## Ru (P63/mmc), cleavage through a sheet of Pt on Ru sites in the (0001) plane, 3.95 Pt per nm² or 1 per 4 primitive cells of the plane, neutral cell, cut between atomic planes 2.13 Å apart
RPBE on rescaled r2SCAN geometries results
remark: not checked against measurements
relaxed work of separation (both faces together): 4.38 J/m²

## WS2 (P63/mmc), cleavage on the (0001) plane, 2H polytype, cut between atomic planes 3.12 Å apart, with S outermost on both sides
rev-vdW-DF2 on rescaled r2SCAN+rVV10 geometries results
remark: not checked against measurements
relaxed work of separation (both faces together, in the 1×1 cell): 0.374 J/m²
rigid work of separation (both faces together, unrelaxed): 0.374 J/m²
peak traction (in rigid separation, estimated at r2SCAN+rVV10's peak opening): 1.85 GPa

## cubic molybdenum (Mo) (Im-3m), brittle cleavage along a (100) sheet of Au solutes occupying Mo lattice sites, Au areal density 2.52 nm⁻², i.e. 1 per 4 in-plane primitive cells, uncharged cell, interlayer spacing 1.58 Å at the cut
r2SCAN+rVV10 on r2SCAN geometries results
remark: not checked against measurements; r2SCAN probably overstates the clean faces' magnetism
relaxed work of separation (both faces together): 6.38 J/m²

## tetragonal tantalum trialuminide (TaAl3) (I4/mmm), (110) cleavage, D022 structure, with a stepped cut in a cell of 5.42 × 8.50 Å
r2SCAN+rVV10 on r2SCAN geometries results
remark: not checked against measurements
relaxed work of separation (both faces together, for the lowest structure found in r2SCAN): 4.48 J/m²

## LiF (Fm-3m), cleavage on the (211) plane, cut between atomic planes 0.81 Å apart, with Li and F outermost on both sides
r2SCAN meta-GGA results
remark: not checked against measurements; the clean faces are a reconstruction, which may need heat to form
relaxed work of separation (both faces together, in the 1×1 cell): 2.09 J/m²

## Rh (Fm-3m), cleavage through a sheet of In on Rh sites in the (111) plane, 4.0 In per nm² or 1 per 4 primitive cells of the plane, neutral cell, cut between atomic planes 2.19 Å apart
RPBE on rescaled r2SCAN geometries results
remark: not checked against measurements; may be of another magnetic state
relaxed work of separation (both faces together): 2.98 J/m²

## tetragonal silica (SiO2) (P41212), (001) cleavage, α-cristobalite structure, cut between atomic planes 0.79 Å apart, with O outermost on both sides
PBEsol on rescaled r2SCAN geometries results
remark: not checked against measurements; may depend on the slab's thickness; the slab may have begun to change phase, so it may depend on the thickness
relaxed work of separation (both faces together, in the 1×1 cell): 4.08 J/m²

## hexagonal silicon carbide (SiC) (P63mc), (10-10) cleavage, 6H polytype, a cut that shares one atomic plane's atoms between the two sides, with Si and C outermost on both sides
HSE06 on r2SCAN geometries results
remark: not checked against measurements; may be of another magnetic state; may depend on the slab's thickness
relaxed work of separation (both faces together, in the 1×1 cell): 6.84 J/m²